Computed values

| formula | symmetry | method | volume [Å³/atom] |
|---|---|---|---|
| InBi2SbTe6 | Pm | PBE+D3 | 33.8 |